{"formula": "(0001)-oriented trigonal Cu2BN surface", "sg": "P-3m1, no. 164", "xc": "r2SCAN", "surface energy [J/m2]": 0.06}